Relaxed structures from a DFT study of Si on Pt's site at the 1/2⟨110⟩ 60° dislocation in Pt (Fm-3m)

They can include metastable forms and reference structures, such as a clean host or a free molecule. Learned potentials proposed many of the starting structures, and made any amorphous part.

The defect in the dipole's cell (Pt629Si), relaxed in PBEsol with the first 420 atoms held:
630
Lattice="42.2779 0 -0.6929 1.1936 27.1104 0.6847 0 0 8.3149" pbc="T T T"
Pt 19.886 1.14 -0.294
Pt 40.86 10.074 -0.264
Pt 42.398 12.442 -0.335
Pt 14.929 1.365 -0.198
Pt 28.166 5.28 -0.194
Pt 23.306 5.441 -0.23
Pt 25.012 7.633 -0.173
Pt 39.349 7.726 -0.17
Pt 36.134 9.88 -0.16
Pt 41.211 3.319 -0.053
Pt 37.839 5.403 -0.083
Pt 29.799 7.508 -0.136
Pt 34.577 7.553 -0.115
Pt 31.403 9.778 -0.118
Pt 26.667 9.852 -0.117
Pt 28.278 12.093 -0.078
Pt 23.578 12.271 -0.046
Pt 25.168 14.496 0.01
Pt 20.491 14.74 0.061
Pt 22.11 16.962 0.119
Pt 6.497 8.136 0.16
Pt 19.104 19.406 0.208
Pt 20.867 21.591 0.25
Pt 3.283 10.302 0.276
Pt 22.611 23.738 0.27
Pt 1.832 7.935 0.397
Pt 19.376 26.111 0.375
Pt 3.902 3.552 0.641
Pt 0.425 5.613 0.55
Pt 2.385 1.282 0.67
Pt 5.384 5.79 0.67
Pt 7.409 1.505 0.841
Pt 22.359 1.022 1.047
Pt 17.409 1.259 1.143
Pt 24.053 3.176 1.091
Pt 40.049 12.33 1.115
Pt 12.444 1.446 1.191
Pt 19.124 3.394 1.151
Pt 9.064 3.68 1.159
Pt 25.738 5.352 1.16
Pt 20.866 5.542 1.173
Pt 15.929 5.752 1.247
Pt 27.405 7.556 1.227
Pt 22.625 7.728 1.214
Pt 41.734 7.829 1.162
Pt 38.498 9.97 1.181
Pt 14.135 3.605 1.255
Pt 35.419 5.313 1.308
Pt 40.266 5.507 1.277
Pt 10.762 5.854 1.346
Pt 32.19 7.507 1.269
Pt 36.963 7.631 1.253
Pt 17.899 7.949 1.26
Pt 13.284 8.148 1.343
Pt 29.034 9.793 1.27
Pt 33.769 9.811 1.255
Pt 24.306 9.941 1.27
Pt 19.616 10.17 1.302
Pt 25.925 12.167 1.324
Pt 42.171 1.156 1.377
Pt 8.763 8.133 1.436
Pt 14.958 10.408 1.369
Pt 21.236 12.392 1.36
Pt 16.558 12.638 1.411
Pt 22.828 14.614 1.423
Pt 2.049 26.11 1.411
Pt 7.009 26.345 1.436
Pt 10.299 10.499 1.458
Pt 11.866 12.784 1.473
Pt 18.149 14.861 1.467
Pt 13.451 15.044 1.499
Pt 8.742 15.061 1.545
Pt 19.773 17.083 1.526
Pt 15.062 17.283 1.539
Pt 10.327 17.362 1.539
Pt 7.154 19.589 1.536
Pt 3.893 21.74 1.505
Pt 8.726 21.892 1.52
Pt 5.439 24.047 1.453
Pt 5.625 10.413 1.583
Pt 7.17 12.741 1.56
Pt 4.032 14.919 1.631
Pt 5.595 17.263 1.58
Pt 21.477 19.298 1.577
Pt 16.719 19.502 1.596
Pt 11.931 19.631 1.558
Pt 13.566 21.857 1.617
Pt 10.327 24.161 1.561
Pt 4.186 8.041 1.68
Pt 0.937 10.184 1.742
Pt 2.468 12.557 1.679
Pt 18.426 21.693 1.653
Pt 20.14 23.853 1.695
Pt 15.229 24.049 1.711
Pt 21.849 25.993 1.715
Pt 11.971 26.372 1.709
Pt 16.908 26.219 1.792
Pt 2.878 5.714 1.933
Pt 1.406 3.435 2.005
Pt 4.893 1.414 2.082
Pt 6.46 3.672 2.175
Pt 42.398 12.442 2.437
Pt 19.886 1.14 2.478
Pt 9.943 1.492 2.474
Pt 21.594 3.28 2.498
Pt 23.306 5.441 2.541
Pt 40.859 10.074 2.507
Pt 14.929 1.365 2.573
Pt 16.637 3.508 2.587
Pt 28.166 5.28 2.577
Pt 18.411 5.65 2.59
Pt 8.079 5.824 2.644
Pt 29.799 7.508 2.636
Pt 25.012 7.633 2.599
Pt 39.349 7.726 2.602
Pt 20.252 7.835 2.617
Pt 36.134 9.88 2.612
Pt 41.211 3.319 2.719
Pt 11.615 3.668 2.662
Pt 37.839 5.403 2.688
Pt 13.394 5.828 2.683
Pt 34.577 7.553 2.657
Pt 15.576 8.061 2.684
Pt 31.403 9.778 2.654
Pt 26.667 9.852 2.654
Pt 21.955 10.049 2.667
Pt 17.285 10.295 2.717
Pt 28.278 12.093 2.694
Pt 23.578 12.271 2.726
Pt 11.017 8.177 2.773
Pt 12.629 10.482 2.798
Pt 18.898 12.518 2.77
Pt 14.214 12.732 2.826
Pt 25.168 14.496 2.782
Pt 20.491 14.74 2.833
Pt 2.986 23.939 2.84
Pt 4.534 26.236 2.789
Pt 6.497 8.136 2.932
Pt 7.97 10.47 2.898
Pt 9.519 12.784 2.899
Pt 15.803 14.967 2.87
Pt 11.096 15.078 2.904
Pt 22.11 16.962 2.891
Pt 17.423 17.193 2.923
Pt 7.96 17.331 2.938
Pt 12.695 17.344 2.923
Pt 4.767 19.512 2.939
Pt 9.541 19.634 2.925
Pt 6.312 21.83 2.886
Pt 11.142 21.902 2.95
Pt 7.883 24.131 2.87
Pt 9.486 26.403 2.935
Pt 3.283 10.302 3.048
Pt 4.817 12.664 3.001
Pt 6.387 15.004 2.968
Pt 3.231 17.173 3.01
Pt 19.104 19.406 2.98
Pt 14.325 19.58 2.967
Pt 20.867 21.591 3.021
Pt 15.994 21.783 3.035
Pt 22.611 23.738 3.042
Pt 12.779 24.121 3.044
Pt 1.679 14.814 3.077
Pt 17.681 23.958 3.103
Pt 19.376 26.111 3.147
Pt 1.832 7.935 3.169
Pt 14.443 26.308 3.173
Pt 0.425 5.613 3.322
Pt 2.385 1.282 3.441
Pt 3.902 3.552 3.412
Pt 5.385 5.79 3.442
Pt 7.409 1.505 3.613
Pt 22.359 1.022 3.818
Pt 17.409 1.259 3.915
Pt 24.053 3.176 3.863
Pt 19.124 3.394 3.923
Pt 9.064 3.68 3.931
Pt 25.738 5.352 3.931
Pt 20.866 5.543 3.944
Pt 41.734 7.829 3.933
Pt 40.049 12.33 3.886
Pt 12.444 1.446 3.963
Pt 14.135 3.605 4.027
Pt 40.266 5.507 4.048
Pt 15.929 5.752 4.018
Pt 32.19 7.507 4.04
Pt 27.405 7.556 3.998
Pt 36.963 7.631 4.025
Pt 22.625 7.728 3.986
Pt 17.9 7.949 4.032
Pt 29.034 9.793 4.042
Pt 33.769 9.811 4.026
Pt 24.306 9.941 4.042
Pt 38.498 9.97 3.953
Pt 42.171 1.156 4.149
Pt 35.419 5.313 4.079
Pt 10.763 5.854 4.118
Pt 13.284 8.148 4.114
Pt 19.616 10.17 4.074
Pt 14.958 10.408 4.14
Pt 25.925 12.167 4.095
Pt 21.236 12.392 4.132
Pt 8.763 8.133 4.208
Pt 10.299 10.499 4.23
Pt 16.558 12.638 4.183
Pt 11.866 12.784 4.245
Pt 22.828 14.614 4.195
Pt 18.149 14.861 4.239
Pt 5.439 24.047 4.225
Pt 2.049 26.11 4.182
Pt 7.009 26.345 4.208
Pt 7.17 12.741 4.331
Pt 13.451 15.044 4.271
Pt 8.742 15.061 4.316
Pt 19.773 17.083 4.298
Pt 15.062 17.283 4.311
Pt 10.327 17.362 4.311
Pt 21.477 19.298 4.349
Pt 7.153 19.589 4.308
Pt 11.931 19.631 4.33
Pt 3.893 21.74 4.277
Pt 8.726 21.892 4.292
Pt 10.327 24.161 4.332
Pt 5.625 10.413 4.355
Pt 2.468 12.557 4.45
Pt 4.032 14.919 4.403
Pt 5.595 17.263 4.352
Pt 16.719 19.502 4.367
Pt 18.426 21.693 4.425
Pt 13.566 21.857 4.389
Pt 4.186 8.041 4.452
Pt 0.937 10.184 4.514
Pt 20.14 23.853 4.467
Pt 15.229 24.049 4.482
Pt 21.849 25.992 4.487
Pt 11.971 26.372 4.48
Pt 16.908 26.219 4.564
Pt 2.878 5.714 4.705
Pt 1.406 3.435 4.777
Pt 4.894 1.414 4.854
Pt 6.46 3.672 4.947
Pt 19.886 1.14 5.25
Pt 9.943 1.492 5.246
Pt 42.398 12.442 5.208
Pt 14.929 1.365 5.345
Pt 21.594 3.28 5.27
Pt 28.166 5.28 5.349
Pt 23.306 5.441 5.313
Pt 40.859 10.074 5.279
Pt 16.638 3.508 5.359
Pt 11.615 3.668 5.433
Pt 18.412 5.65 5.362
Pt 8.079 5.824 5.416
Pt 29.799 7.508 5.408
Pt 25.012 7.633 5.37
Pt 34.577 7.553 5.428
Pt 39.349 7.726 5.373
Pt 20.252 7.835 5.389
Pt 31.403 9.778 5.425
Pt 26.667 9.852 5.426
Pt 36.134 9.88 5.384
Pt 21.955 10.049 5.439
Pt 41.211 3.319 5.491
Pt 37.839 5.403 5.46
Pt 13.394 5.828 5.455
Pt 15.576 8.061 5.456
Pt 11.017 8.177 5.545
Pt 17.285 10.295 5.489
Pt 28.278 12.093 5.466
Pt 23.578 12.271 5.498
Pt 18.898 12.518 5.542
Pt 12.629 10.482 5.569
Pt 14.214 12.732 5.597
Pt 25.168 14.495 5.554
Pt 20.491 14.74 5.604
Pt 15.803 14.967 5.641
Pt 2.986 23.939 5.612
Pt 7.883 24.131 5.642
Pt 4.534 26.236 5.56
Pt 6.497 8.136 5.703
Pt 7.97 10.47 5.67
Pt 9.519 12.784 5.67
Pt 6.387 15.004 5.739
Pt 11.096 15.078 5.675
Pt 22.11 16.962 5.663
Pt 17.423 17.193 5.695
Pt 7.96 17.331 5.71
Pt 12.695 17.344 5.695
Pt 4.767 19.512 5.711
Pt 9.541 19.634 5.697
Pt 14.325 19.58 5.739
Pt 6.312 21.83 5.658
Pt 11.142 21.902 5.722
Pt 9.486 26.403 5.706
Pt 3.283 10.302 5.819
Pt 4.817 12.664 5.772
Pt 1.679 14.814 5.848
Pt 3.231 17.173 5.782
Pt 19.104 19.406 5.751
Pt 20.867 21.591 5.793
Pt 15.994 21.783 5.807
Pt 22.61 23.738 5.813
Pt 12.779 24.121 5.815
Pt 1.832 7.935 5.94
Pt 17.68 23.958 5.875
Pt 19.376 26.111 5.919
Pt 14.443 26.308 5.944
Pt 0.425 5.613 6.093
Pt 2.385 1.282 6.213
Pt 3.902 3.552 6.184
Pt 5.385 5.79 6.213
Pt 7.409 1.505 6.384
Pt 22.359 1.022 6.59
Pt 24.053 3.176 6.634
Pt 17.409 1.259 6.687
Pt 12.444 1.446 6.735
Pt 19.124 3.394 6.695
Pt 9.064 3.68 6.702
Pt 25.738 5.352 6.703
Pt 20.866 5.543 6.716
Pt 41.734 7.829 6.705
Pt 38.498 9.97 6.725
Pt 40.049 12.33 6.658
Pt 14.135 3.605 6.798
Pt 40.266 5.507 6.82
Pt 15.929 5.752 6.79
Pt 32.19 7.507 6.812
Pt 27.405 7.556 6.77
Pt 36.963 7.631 6.797
Pt 22.625 7.728 6.758
Pt 17.9 7.949 6.803
Pt 29.034 9.793 6.814
Pt 33.769 9.811 6.798
Pt 24.306 9.941 6.814
Pt 19.616 10.17 6.846
Pt 42.171 1.156 6.921
Pt 35.419 5.313 6.851
Pt 10.762 5.854 6.889
Pt 13.284 8.148 6.886
Pt 14.958 10.408 6.912
Pt 25.925 12.167 6.867
Pt 21.236 12.392 6.904
Pt 8.763 8.133 6.98
Pt 10.299 10.499 7.002
Pt 16.558 12.638 6.954
Pt 11.866 12.784 7.017
Pt 22.828 14.614 6.966
Pt 18.149 14.861 7.011
Pt 13.451 15.044 7.042
Pt 3.893 21.74 7.048
Pt 5.439 24.047 6.996
Pt 2.049 26.11 6.954
Pt 7.009 26.345 6.979
Pt 5.625 10.413 7.126
Pt 7.17 12.741 7.103
Pt 8.742 15.061 7.088
Pt 19.773 17.083 7.07
Pt 5.595 17.263 7.123
Pt 15.062 17.283 7.083
Pt 10.327 17.362 7.083
Pt 21.477 19.298 7.12
Pt 16.719 19.502 7.139
Pt 7.153 19.589 7.08
Pt 11.931 19.631 7.101
Pt 8.726 21.892 7.063
Pt 10.327 24.161 7.104
Pt 4.186 8.041 7.224
Pt 2.468 12.557 7.222
Pt 4.032 14.919 7.174
Pt 18.426 21.693 7.196
Pt 13.566 21.857 7.16
Pt 20.14 23.853 7.239
Pt 0.937 10.184 7.286
Pt 15.229 24.049 7.254
Pt 21.849 25.992 7.259
Pt 16.908 26.219 7.336
Pt 11.971 26.372 7.252
Pt 1.406 3.435 7.549
Pt 2.878 5.714 7.477
Pt 4.893 1.414 7.625
Pt 6.46 3.672 7.718
Pt 9.943 1.492 8.018
Pt 21.594 3.28 8.042
Pt 16.637 3.508 8.131
Pt 18.411 5.65 8.134
Pt 11.615 3.668 8.205
Pt 8.079 5.824 8.187
Pt 13.393 5.828 8.227
Pt 20.252 7.835 8.16
Pt 15.576 8.061 8.227
Pt 21.955 10.049 8.211
Pt 11.017 8.177 8.317
Pt 17.285 10.295 8.261
Pt 12.629 10.482 8.341
Pt 18.898 12.518 8.314
Pt 4.533 26.236 8.332
Pt 7.97 10.47 8.442
Pt 14.214 12.732 8.369
Pt 9.519 12.784 8.442
Pt 15.803 14.967 8.413
Pt 11.096 15.078 8.447
Pt 6.312 21.83 8.429
Pt 2.986 23.939 8.384
Pt 7.883 24.131 8.414
Pt 4.817 12.664 8.544
Pt 6.387 15.004 8.511
Pt 17.423 17.193 8.467
Pt 7.96 17.331 8.482
Pt 12.695 17.344 8.467
Pt 4.767 19.512 8.483
Pt 9.541 19.634 8.468
Pt 14.325 19.58 8.511
Pt 11.142 21.902 8.493
Pt 9.485 26.403 8.478
Pt 1.679 14.814 8.62
Pt 3.231 17.173 8.554
Pt 15.994 21.783 8.578
Pt 17.68 23.958 8.647
Pt 12.779 24.121 8.587
Pt 14.443 26.308 8.716
Pt 24.827 0.921 -0.369
Pt 26.506 3.089 -0.281
Pt 39.26 14.591 -0.265
Pt 29.771 0.748 -0.243
Pt 37.699 12.225 -0.212
Pt 31.407 2.968 -0.117
Pt 33.005 5.247 -0.092
Pt 32.987 12.083 -0.121
Pt 29.86 14.346 -0.053
Pt 34.558 14.406 -0.139
Pt 34.717 0.791 0
Pt 39.689 1.038 0.009
Pt 36.287 3.098 -0.029
Pt 26.78 16.732 0.049
Pt 31.46 16.657 -0.045
Pt 28.478 18.992 0.069
Pt 30.717 21.264 0.094
Pt 23.833 19.176 0.158
Pt 25.761 21.378 0.167
Pt 27.573 23.54 0.168
Pt 32.657 23.284 0.348
Pt 29.289 25.694 0.256
Pt 24.324 25.88 0.276
Pt 34.313 25.597 0.645
Pt 39.353 25.873 0.748
Pt 37.856 23.603 0.804
Pt 42.803 23.828 0.776
Pt 36.423 21.336 0.859
Pt 41.321 21.532 0.865
Pt 27.294 0.834 1.037
Pt 39.894 19.212 1.005
Pt 41.607 14.703 1.057
Pt 38.442 16.85 1.129
Pt 28.958 3.016 1.171
Pt 35.343 12.137 1.223
Pt 36.913 14.478 1.186
Pt 35.163 19 1.172
Pt 32.248 0.723 1.297
Pt 33.845 3.007 1.334
Pt 30.592 5.235 1.252
Pt 30.633 12.062 1.29
Pt 32.212 14.368 1.291
Pt 33.75 16.705 1.259
Pt 37.205 0.919 1.405
Pt 38.748 3.207 1.353
Pt 27.514 14.406 1.367
Pt 29.113 16.656 1.385
Pt 30.78 18.932 1.366
Pt 24.447 16.837 1.473
Pt 26.167 19.07 1.499
Pt 28.257 21.31 1.517
Pt 2.38 19.416 1.585
Pt 23.314 21.479 1.602
Pt 30.108 23.469 1.559
Pt 25.089 23.633 1.602
Pt 26.804 25.782 1.622
Pt 0.868 17.069 1.678
Pt 33.849 21.339 1.828
Pt 31.804 25.62 1.785
Pt 35.347 23.499 2.125
Pt 36.861 25.75 2.131
Pt 41.843 25.991 2.12
Pt 40.341 23.715 2.187
Pt 42.273 19.313 2.326
Pt 38.884 21.43 2.281
Pt 24.826 0.922 2.403
Pt 40.789 16.963 2.437
Pt 29.764 0.771 2.526
Pt 26.506 3.09 2.492
Pt 39.261 14.591 2.507
Pt 37.511 19.11 2.471
Pt 32.986 12.079 2.646
Pt 37.699 12.225 2.558
Pt 34.561 14.389 2.629
Pt 36.093 16.732 2.583
Pt 31.41 2.976 2.656
Pt 36.289 3.097 2.743
Pt 33.006 5.249 2.68
Pt 29.863 14.355 2.718
Pt 31.438 16.64 2.721
Pt 32.97 18.98 2.689
Pt 34.72 0.798 2.774
Pt 39.685 1.036 2.782
Pt 26.776 16.728 2.819
Pt 28.472 18.988 2.835
Pt 30.988 21.272 2.84
Pt 23.838 19.177 2.931
Pt 25.78 21.381 2.939
Pt 1.472 21.637 2.911
Pt 27.585 23.548 2.937
Pt 29.298 25.7 3.023
Pt 24.324 25.88 3.048
Pt 32.69 23.44 3.127
Pt 34.328 25.631 3.42
Pt 42.805 23.827 3.55
Pt 39.349 25.866 3.523
Pt 36.356 21.331 3.625
Pt 41.322 21.531 3.635
Pt 37.841 23.586 3.582
Pt 27.293 0.836 3.809
Pt 41.607 14.704 3.83
Pt 39.881 19.213 3.772
Pt 28.961 3.013 3.947
Pt 38.435 16.851 3.895
Pt 30.591 5.236 4.024
Pt 35.345 12.128 3.995
Pt 36.913 14.477 3.955
Pt 33.765 16.639 4.041
Pt 35.21 18.989 3.994
Pt 32.246 0.726 4.072
Pt 33.845 3.007 4.108
Pt 38.742 3.203 4.125
Pt 30.631 12.059 4.061
Pt 32.21 14.343 4.062
Pt 27.513 14.404 4.138
Pt 37.19 0.905 4.178
Pt 29.103 16.655 4.16
Pt 24.446 16.837 4.245
Pt 30.747 18.947 4.161
Pt 26.178 19.072 4.274
Pt 28.274 21.308 4.262
Pt 30.105 23.473 4.308
Pt 0.868 17.07 4.45
Pt 2.379 19.416 4.358
Pt 23.313 21.479 4.369
Pt 25.088 23.633 4.372
Pt 26.803 25.783 4.391
Pt 33.542 21.258 4.53
Pt 31.794 25.638 4.553
Pt 35.262 23.453 4.872
Pt 36.828 25.719 4.906
Pt 41.834 25.988 4.892
Pt 38.863 21.429 5.044
Pt 40.322 23.709 4.956
Pt 42.266 19.314 5.095
Pt 24.827 0.921 5.175
Pt 40.787 16.963 5.207
Pt 29.774 0.746 5.308
Pt 26.506 3.089 5.264
Pt 37.699 12.224 5.33
Pt 39.26 14.592 5.278
Pt 37.533 19.104 5.252
Pt 31.407 2.969 5.429
Pt 32.987 12.073 5.421
Pt 34.561 14.379 5.398
Pt 36.098 16.715 5.363
Pt 34.712 0.787 5.546
Pt 36.285 3.094 5.514
Pt 33.005 5.247 5.452
Pt 29.862 14.35 5.491
Pt 31.431 16.618 5.502
Pt 32.976 18.893 5.514
Pt 39.682 1.034 5.551
Pt 26.778 16.73 5.594
Pt 28.483 18.985 5.613
Pt 30.778 21.255 5.61
Pt 23.837 19.176 5.696
Pt 25.761 21.379 5.708
Pt 1.466 21.636 5.684
Pt 27.574 23.542 5.7
Pt 29.288 25.699 5.792
Pt 24.323 25.88 5.82
Pt 32.588 23.375 5.931
Pt 34.305 25.601 6.194
Pt 42.795 23.826 6.32
Pt 39.333 25.862 6.294
Pt 36.339 21.31 6.392
Pt 41.306 21.532 6.407
Pt 37.814 23.577 6.353
Pt 39.894 19.209 6.548
Pt 27.296 0.83 6.581
Pt 41.607 14.704 6.601
Pt 28.96 3.01 6.716
Pt 36.912 14.475 6.728
Pt 38.438 16.847 6.67
Pt 32.244 0.71 6.844
Pt 30.591 5.233 6.796
Pt 30.632 12.057 6.833
Pt 35.343 12.136 6.771
Pt 32.211 14.353 6.84
Pt 33.756 16.664 6.848
Pt 35.217 18.958 6.773
Pt 37.203 0.92 6.948
Pt 33.843 3.003 6.878
Pt 38.746 3.207 6.895
Pt 27.513 14.405 6.91
Pt 29.113 16.652 6.939
Si 33.954 21.593 6.858
Pt 24.447 16.837 7.017
Pt 30.779 18.929 6.969
Pt 26.166 19.069 7.044
Pt 28.225 21.3 7.036
Pt 2.378 19.416 7.128
Pt 23.306 21.477 7.143
Pt 30.056 23.469 7.097
Pt 25.084 23.632 7.144
Pt 0.867 17.07 7.22
Pt 26.802 25.779 7.164
Pt 31.796 25.587 7.348
Pt 35.256 23.418 7.688
Pt 40.324 23.712 7.726
Pt 36.837 25.733 7.672
Pt 41.836 25.99 7.661
Pt 38.868 21.427 7.816
Pt 42.273 19.313 7.869
Pt 40.788 16.962 7.98
Pt 37.53 19.101 8.025
Pt 36.1 16.725 8.145
Pt 33.021 19.881 8.094
Pt 1.465 21.637 8.453
